Computed values

Q: What does DFT (PBEsol) give for SrAgAs (strontium silver arsenide) (Immm, orthorhombic)?
A: The bulk modulus is 54 GPa.

Q: What does mTASK give for B2 CoFe (Pm-3m)?
A: The electronic density of states near the Fermi level (within about 0.2 eV) is 0.196 states/eV per atom, the mean Fermi speed is 9.883 10⁵ m/s, the degree of spin polarisation around EF is 13.76 % and the maximum site-projected spin moment is 3.029 μB.
Experiment gives CoFe (Pm-3m) an ordered moment of 2.9 μB (for Fe, ordered alloy, neutron diffraction and magnetometer).

Task: estimate the OFR2 result for Ti2VSSe5 (P3m1, trigonal) (+1.5% shear strain between [11-20] and [1-100]).
Answer: electronic density of states near the Fermi level (within about 0.2 eV) 0.368 states/eV per atom, degree of spin polarisation around EF 42.22 % and maximum site-projected spin moment 1.228 μB

Task: estimate the HSE12s result for LuHOSe (P2_1/m, monoclinic).
Answer: theoretical Eg 3.20 eV

Task: estimate the vdW-DF2 result for Nb2MoWPt2Al10 (Fmm2, orthorhombic) (at 5 GPa).
Answer: cell volume per atom 15.8 Å³ per atom

Q: What does SCAN+rVV10 give for Ni7Cu2 intermetallic (P-62m, hexagonal)?
A: The magnetic moment per atom is 0.53 μB per atom.

Q: What does DFT-LDA give for Tl2LiMnH6 (thallium lithium manganese hydride) (P-3m1, trigonal)?
A: The cell volume per atom is 10.8 Å³ per atom.

Q: What does DFT (r2SCAN) give for V3Ni4 intermetallic (I4/mmm, tetragonal)?
A: The theoretical Eg is 0.00 eV.